HfTaFe2 (Fm-3m) by r2SCAN → reflectivity for light of wavelength 450 nm 53 %, reflectivity for light of wavelength 550 nm 54 %, reflectivity for light of wavelength 633 nm 54 %, reflectivity for light of wavelength 650 nm 54 %
RhIr$_2$ (Immm, #71) by r2SCAN → reflectivity for light of wavelength 450 nm 77 %, reflectivity for light of wavelength 550 nm 77 %, reflectivity for light of wavelength 633 nm 77 %, reflectivity for light of wavelength 650 nm 77 %
NbFeRuZn (I-4m2) by r2SCAN → reflectivity for light of wavelength 450 nm 55 %, reflectivity for light of wavelength 550 nm 52 %, reflectivity for light of wavelength 633 nm 55 %, reflectivity for light of wavelength 650 nm 55 %
HfTe2 (R-3m) by r2SCAN+rVV10 → reflectivity for light of wavelength 450 nm 21 %, reflectivity for light of wavelength 550 nm 44 %, reflectivity for light of wavelength 633 nm 54 %, reflectivity for light of wavelength 650 nm 55 %
cubic HoCu₂In (Fm3̄m) by r2SCAN → reflectivity for light of wavelength 450 nm 41 %, reflectivity for light of wavelength 550 nm 52 %, reflectivity for light of wavelength 633 nm 48 %, reflectivity for light of wavelength 650 nm 49 %
Gd2Co2Hg (Cmmm) by r2SCAN → reflectivity for light of wavelength 450 nm 48 %, reflectivity for light of wavelength 550 nm 52 %, reflectivity for light of wavelength 633 nm 51 %, reflectivity for light of wavelength 650 nm 51 %
SnTaS2 (P-6m2) by r2SCAN → reflectivity for light of wavelength 450 nm 38 %, reflectivity for light of wavelength 550 nm 41 %, reflectivity for light of wavelength 633 nm 50 %, reflectivity for light of wavelength 650 nm 53 %
Ag$_5$AuSn$_2$ (Pbam, #55) by r2SCAN → reflectivity for light of wavelength 450 nm 65 %, reflectivity for light of wavelength 550 nm 65 %, reflectivity for light of wavelength 633 nm 75 %, reflectivity for light of wavelength 650 nm 76 %
LaCu$_6$Ge$_2$ (P4/mmm, #123) by r2SCAN → reflectivity for light of wavelength 450 nm 51 %, reflectivity for light of wavelength 550 nm 59 %, reflectivity for light of wavelength 633 nm 61 %, reflectivity for light of wavelength 650 nm 62 %
La$_3$PtNTe (P2$_1$/m, #11) by r2SCAN+rVV10 → reflectivity for light of wavelength 450 nm 29 %, reflectivity for light of wavelength 550 nm 25 %, reflectivity for light of wavelength 633 nm 21 %, reflectivity for light of wavelength 650 nm 21 %
CaPd3P2 (C2/m) by r2SCAN → reflectivity for light of wavelength 450 nm 37 %, reflectivity for light of wavelength 550 nm 45 %, reflectivity for light of wavelength 633 nm 58 %, reflectivity for light of wavelength 650 nm 59 %
Sc$_3$Ir$_2$Zn$_3$ (P$\bar{6}$2m, #189) by r2SCAN → reflectivity for light of wavelength 450 nm 53 %, reflectivity for light of wavelength 550 nm 52 %, reflectivity for light of wavelength 633 nm 61 %, reflectivity for light of wavelength 650 nm 62 %